ωB97X-D3(BJ) predicts that the gas-phase silylation Cu(iPr-amd) + SiHCl3 → Cu(SiCl3) + HiPr-amd (HiPr-amd: N,N'-diisopropylacetamidine, iPr-amd: N,N'-diisopropylacetamidinate) has an entropy of activation at 298 K with respect to the free reactants (singlet channel, 1 bar standard state) of -183.6 J/(mol K) and a ΔZPVE from the separated reactants to the singlet TS of -3.4 kJ mol⁻¹. ωB97X-D3(BJ) gives the vapor-phase conversion of IrH(PF3)4 and CH3 into Ir(PF3)4 and CH4 by an abstraction mechanism a S(TS) − S(separated reactants) at 298 K and 1 bar on the doublet spin surface of -135.0 J/(mol K) and a ΔZPE‡ (doublet, relative to separated reactants) of 3.4 kJ mol⁻¹.